## IrCoZn6 (space group Pmm2), neutral Zn vacancy (site 2 of 4), 32-atom cell
r²SCAN results
average nearest-neighbor outward relaxation at the defect site: -0.053 angstrom
max. displacement of host atoms: 0.161 angstrom